Simulation summary

gaseous CFBr, name: bromofluoromethylene by binary-encounter-Bethe (BEB) theory on Hartree-Fock orbitals with an ωB97M-V threshold (remark: not checked against measurements) -> total EI cross section (12 eV) 0.166 Å², total EI cross section (15 eV) 0.995 Å², total EI cross section (20 eV) 2.29 Å², total EI cross section (30 eV) 4.20 Å², total EI cross section (50 eV) 5.89 Å², total EI cross section (70 eV) 6.30 Å²
reaction Ta(N(CH3)2)N* → TaN* + N(CH3)2* on N-terminated ε-TaN(10-11) by r2SCAN+rVV10//rev-vdW-DF2 (remark: the same calculation in rev-vdW-DF2 missed its lab check; may include the slab's own magnetism) -> forward activation barrier from the adsorbed reactant 0.65 eV
antipolar o-HfO2 (Pbca) with 3.12% Be cation substitution compensated by 1.56% vacancies on the O sublattice, stress-free, one quasi-random Hf31BeO63 cell by LDA (remark: not checked against measurements) -> shortest edge length of the pseudo-cubic unit cell 4.963 Å, pseudocubic lattice parameter bpc, with apc ≤ bpc ≤ cpc 4.988 Å, longest pseudocubic lattice parameter 5.172 Å
amorphous multicomponent oxide with In, Ga and Zn cations in a mole ratio of 1:2:1, Zn atom (neighbours O at 2.06, 2.10, 2.12 and 2.41 Å; H at 1.55 Å; nearest metal In at 2.88 Å; 1.55 Å from the defect) at interstitial H (charge -1; as H on metal; nearest metals Zn at 1.5 Å, Ga at 2.1 Å, In at 3.3 Å, Zn at 3.4 Å and Ga at 3.5 Å) by HSE06 ΔSCF on r2SCAN geometries (remark: not checked against measurements; a learned potential made the glass; usually not the lowest form at this charge; includes a lasting rearrangement of the glass; without the cell's charged background, about 0.2 eV higher per unit of positive charge) -> Zn 2p core-level binding energy shift relative to the Zn average in the defect-free film 0.14 eV
H-terminated Si(001)-(2×1) under −1.5% biaxial strain, neutral Sn atom on Si's site, 2.29 nm² cell by HSE06-D3(BJ)//r2SCAN+rVV10 (remark: its k-points omit Γ, so the gap may be too wide) -> calculated gap of the thin slab with its surface states (with Sn in the fourth atomic layer (between the dimer rows)) 1.70 eV, highest occupied level of the slab (with Sn in the fourth atomic layer (between the dimer rows), relative to vacuum) -5.21 eV, lowest unoccupied level of the slab (with Sn in the fourth atomic layer (between the dimer rows), relative to vacuum) -3.51 eV, calculated gap of the thin slab with its surface states (with Sn in the fourth atomic layer (under a dimer row)) 1.70 eV, highest occupied level of the slab (with Sn in the fourth atomic layer (under a dimer row), relative to vacuum) -5.22 eV, lowest unoccupied level of the slab (with Sn in the fourth atomic layer (under a dimer row), relative to vacuum) -3.52 eV
pair of neutral H and La atoms in vacuum, lowest electronic state found, classical scattering by the repulsive part of the potential, La striking H at rest, by laboratory energy by scalar-relativistic r2SCAN (remark: not checked against measurements) -> nuclear stopping cross section per target atom at a projectile energy of 13880 eV 268 eV Å², nuclear stopping cross section per target atom at a projectile energy of 41641 eV 368 eV Å², nuclear stopping cross section per target atom at a projectile energy of 138803 eV 444 eV Å², nuclear stopping cross section per target atom at a projectile energy of 416409 eV 439 eV Å²
gas-phase reaction Si(iBu)(OMe)3 → SiH(OMe)3 + Me2C=CH2 by transition-state theory on PBE0-D3(BJ) (remark: not checked against measurements) -> log10(k∞/s⁻¹) at 200 °C -20.2, log10(k∞/s⁻¹) at 300 °C -14.3, log10(k∞/s⁻¹) at 400 °C -10.2
P21/c monoclinic phase of Hf0.5Zr0.5O2 with Si dopants occupying 6.25% of cation sites, clamped to the polar phase's (001) plane at +2% biaxial strain, in its own lowest orientation, one quasi-random Hf15Zr15Si2O64 cell by r2SCAN+rVV10 -> effective coordination number around O 3.1, average length of bonds to O 2.079 Å
C segregated at the Σ5 (210)[001] symmetric tilt grain boundary in bcc Mo, one solute atom per 0.89 nm² by PBEsol (remark: the same calculation in r2SCAN missed its lab check) -> segregation energy at the most stable site, relative to an interstitial site in bulk Mo (negative = favorable segregation) -2.34 eV
bare Ru(0001), AlCl3 adsorbed on a full inhibitor layer of (dimethylamino)trimethylsilane (bound by SiMe3(NMe2) → SiC5H14N* + ½ H2; 1.9 per nm²), less one molecule per cell,, 1.57 nm² cell by r2SCAN+rVV10 -> d_min(Cl_molecule–Ru_surface) 2.50 Å, d_min(Al_molecule–Ru_surface) 2.47 Å, Al height of the precursor above the pristine layer's top heavy atom -2.4 Å, Bader charge of the adsorbate -0.07 e
amorphous multicomponent oxide with In, Ga and Zn cations in a mole ratio of 3:1:2, O atom (bonded to 1 In, 1 Ga and 2 Zn; 3.74 Å from the defect) at interstitial H (charge +1; as a hydroxyl; nearest metals Ga at 2.7 Å, In at 2.8 Å, In at 2.8 Å, In at 2.8 Å and Zn at 2.9 Å) by r2SCAN (remark: such values missed their lab check; a learned potential made the glass; includes a lasting rearrangement of the glass) -> oxygen-17 quadrupolar coupling C_Q 3.18 MHz, quadrupole asymmetry parameter η 0.53
ruthenium aluminide [Pm-3m], under a constant hydrostatic pressure of 8 GPa, in tension along [100], other stresses relaxed, stress and strain counted from the hydrostatic state by r2SCAN -> true stress at 15% tensile strain 28.4 GPa, true stress at 16.3% tensile strain 29.4 GPa, true stress at 17.5% tensile strain 28.6 GPa, true stress at 18.1% tensile strain 27.9 GPa, true stress at 18.8% tensile strain 26.9 GPa, true stress at 20% tensile strain 25.2 GPa
β-Si3N4(0001) surface with 6.0 NH2 and 6.0 NH groups per nm², Si atom (in Cl4H2NSi2; bonded to N, Cl and Si, and to N of the surface) of the adsorbed product of the step N-Si(SiCl3)Cl2* + NH3 → N-Si(SiCl3)Cl(NH2)* + HCl (earlier: Si2Cl6 binds at N-H and loses Cl as HCl; SiCl3 = trichlorosilyl), coverage 0.67 per nm² by r2SCAN ΔSCF on r2SCAN+rVV10 geometries (remark: not checked against measurements; the product may have lower forms) -> Si 2p3/2 BE shift (reference: Si attached to Si and 3 Cl in Si2Cl6 vapor) -3.43 eV, Si 2p3/2 BE shift due to initial-state effects (ref. Si bound to 3 Cl and Si in Si2Cl6 vapour) -2.63 eV, ΔBE_final-state(Si 2p3/2) vs. Si bonded to 3 Cl and Si in Si2Cl6(g) -0.80 eV
Pca2_1 ZrO2:(La,Gd) with 3.12% La and 3.12% Gd on the cation sublattice and 1.56% charge-compensating V_O on the O sublattice, stress-free, one quasi-random Zr30LaGdO63 cell by r2SCAN (remark: not checked against measurements; 4f levels left out) -> calculated band gap (counting any defect levels) 3.83 eV
amorphous SiO2 surface bearing 4.1 OH groups per nm², reaction O-H* + Ru(EtCp)2 → O-Ru(EtCp)* + EtCpH (Ru(EtCp)2 = bis(ethylcyclopentadienyl)ruthenium) at a full inhibitor layer of hexamethyldisilazane (bound by SiMe3(NHSiMe3) + H* → SiC3H9* + SiC3H11N; 2.8 per nm²), less one molecule per cell,, 1.45 nm² cell, gas at 10 Pa by transition-state theory on rev-vdW-DF2//r2SCAN+rVV10 (remark: not checked against measurements; one patch of a glass that a learned potential made; the slab has a lower form; with estimated vibrations) -> Arrhenius parameter Ea for the rate constant from the adsorbed state at 250 °C 2.30 eV, log10 k_fwd (k_fwd in s⁻¹, adsorbed reactant) at 250 °C -11.0, base-10 logarithm of the reverse rate coefficient in s⁻¹ at 250 °C 5.8, Arrhenius activation energy for product desorption into the gas phase at 250 °C 1.01 eV, base-10 logarithm of the product desorption rate constant in s⁻¹ at 250 °C 8.0, base-10 logarithm of the reactive sticking coefficient, 250 °C -24.0
Ta [Im-3m], Na on Ta's site by PBEsol on r2SCAN geometries (remark: not checked against measurements) -> solution energy of Na relative to bulk Na 3.52 eV
first intermediate in the aqueous cleavage of the Si-O bond of SiF3-OGe(OH)3 (a cluster model of SiGe's oxide) by H3PO4, 3 further explicit waters, etchant at 1 mol/L, associative path; at this point: adduct by ωB97M-V/SMD//B3LYP-D4 -> Wiberg bond index of the Si–O bond to the leaving group 0.70, charge of the central Si in Knizia's intrinsic atomic orbital scheme 2.02 e, IAO charge on the leaving O -0.98 e
Mo in place of one Si atom 2.7 Å below the Si-terminated hexagonal MoSi2(10-11) surface by rev-vdW-DF2 -> z(Mo) − z(top atoms of clean surface) -2.64 Å, deviation of the molybdenum atom from the regular lattice position 0.13 Å, nearest Mo–Mo distance for the Mo atom 2.56 Å, Mo–Si nearest-neighbour distance 2.67 Å, QTAIM charge of Mo 0.27 e, largest shift in a host atom's position 0.20 Å
hafnium nitride [Fm-3m], Ru solute, rich limits set by the pure elements or spontaneous vacancies, ignoring other compounds by r2SCAN (remark: this method missed its lab check; this route is in doubt) -> equilibrium activation energy for diffusion by the Hf vacancy mechanism, relative to its most stable site (Hf-rich limit) 3.64 eV, Q (V_Hf mechanism, equilibrium, N-rich, from the most stable site) 2.76 eV
amorphous Si4O5N2, one Ne atom, at one cell's bottleneck, in a ring of 6 Si, 3 N and 3 O atoms, centred 2.05 Å from the nearest atom of the undisturbed glass, closest contact Ne to O 2.38 Å by PBE0-D3(BJ) on r2SCAN+rVV10 geometries (remark: not checked against measurements; a learned potential made the glass; the top is approximate, as no saddle converged) -> permeation energy barrier ΔE_perm (top of the easiest pathway through the glass, with the free gas as zero) 0.64 eV, diffusion activation energy ED (maximum along the most favourable pathway through the glass, measured from the most stable site) 0.74 eV
niobium [Im-3m], P substituting for Nb at the unstable stacking fault for 1/2[1-11] slip on (110) by r2SCAN -> Q_Bader(P), site nearest the fault plane -1.47 e, shortest interatomic distance from P at the site adjacent to the fault plane (closest site) 2.635 Å, Bader charge of P far from the fault -1.41 e, distance between P and its closest neighboring atom, far from the fault 2.81 Å, ΔV_rel at a site remote from the fault plane -7.0 Å^3
amorphous InGaZnO4 (a-InGaZnO4), O atom (bonded to 2 In and 1 Ga; 1.52 Å from the defect) at interstitial H (charge +1; as a hydroxyl; nearest metals Ga at 2.5 Å, In at 2.6 Å, In at 2.7 Å, In at 2.9 Å and Ga at 2.9 Å) by HSE06 on r2SCAN geometries (remark: such values missed their lab check; a learned potential made the glass; includes a lasting rearrangement of the glass) -> oxygen-17 quadrupolar coupling C_Q -2.78 MHz
hydrogenated amorphous carbon (a-C:H) with 36% H (modelled as C96H54), one H2O molecule, at one cell's lowest site, centred 2.15 Å from the nearest atom of the undisturbed glass, closest contact H to C 2.06 Å by r2SCAN+rVV10 (remark: not checked against measurements; the glass is a bond-switching model; for the intact gas, which may also react with the glass) -> incorporation energy E_inc (free-gas reference, negative means bound) -0.46 eV, ZPE correction to E_sol 0.08 eV
SiHCl3 on the 2×1 Si(100) surface, each dimer half OH- and half H-terminated, with the OH ends all on one side of the row, coverage 0.85 per nm², reacted: split into SiOH2Cl2 (with OH from the surface, unbound) and Cl (on Si), 1 Si-Cl bond opened by HSE06-D3//r2SCAN+rVV10 (remark: not checked against measurements; other products may be lower) -> adsorption energy with surface reaction, referenced to the gas-phase molecule (exothermic negative) -0.97 eV
Al on Pt's site in a stack of amorphous HfO2 between Pt(111) electrodes, in the electrode's outer plane at interface 1, at a site bonded to 1 O + 9 Pt, 9.9×10¹³ per cm² by r2SCAN (remark: one site in one model; only its sign was checked against measurements) -> ΔΦe, positive for increasing effective work function -0.05 eV
bare GaAs(110), O atom (in ClMoO2; bonded to Mo, and to Ga of the surface; one of 2 alike) of the adsorbed product of the step MoO2Cl2 → MoO2Cl* + Cl*, coverage 0.74 per nm² by r2SCAN ΔSCF on r2SCAN+rVV10 geometries (remark: not checked against measurements; the product may have lower forms) -> O 1s binding-energy shift excluding final-state relaxation, relative to O bound to Mo in gaseous MoO2Cl2 0.35 eV
freestanding (011)-oriented Hf0.5Zr0.5O2 thin film 8 cation layers thick, cut from the ferroelectric orthorhombic Pca2_1 phase, polar axis c, Hf and Zr in alternate planes, with 3 × (O replaced by NH) on each face per 37 Å² cell by r2SCAN+rVV10 (remark: the same calculation in HSE06 missed its lab check; it may have no barrier to the lower form; sensitive to the arrangement of H; only metastable; the k-mesh can miss a band edge) -> ionization energy from the bulk VBM at the positive polar surface 4.98 eV, bulk-referenced ionization potential of the negatively polarized surface 5.74 eV
the gas-phase dissociative ionization e⁻ + Fe(CO) → Fe + CO⁺ + 2 e⁻ by r2SCAN-D4//ωB97X-D3(BJ) (remark: not checked against measurements; a ground state's spin is unsure; the neutral has a lower form) -> thermochemical reaction threshold ΔE(0 K) 15.00 eV
fifth transition state in the aqueous cleavage of the Ge-O bond of Ge(OH)F2-OGe(OH)3 (a cluster model of GeO2) by HF, 3 further explicit waters, etchant at 1 mol/L, associative path; at this point: Ge-O breaks by B3LYP-D4/C-PCM -> Ge–O_LG distance (LG: leaving group) 2.727 Å, imaginary frequency magnitude 46 1/cm
gas-phase reaction SnH3(OH) → SnH3 + OH by a collision-limit estimate on ωB97M-V//PBE0-D3(BJ) (remark: not checked against measurements) -> log10 of an upper bound on the high-pressure rate constant in s⁻¹ at 200 °C -24.3, log10 of an upper bound on the high-pressure rate constant in s⁻¹ at 300 °C -17.1, log10 of an upper bound on the high-pressure rate constant in s⁻¹ at 400 °C -12.1
reaction Rh(acac)(cod)* → Rh(cyclo[CH2CH2CHCHCH2CHCHCH])(acac)* + H* on Rh(111), acac: acetylacetonate, cod: 1,5-cyclooctadiene by optB88-vdW//rev-vdW-DF2 (remark: this method puts whole depositions too far uphill) -> reaction energy with each species adsorbed separately -0.13 eV
the aqueous reaction CH3C(O)OOH + GeF(OH)2(SiH3) → CH3COOH + GeF(OH)2(OSiH3), undissociated molecules at 1 mol/L in pure water, no explicit solvent by ωB97M-V/C-PCM//B3LYP-D4 (remark: checked against only a few measurements) -> ΔG at 25 °C -434.8 kJ/mol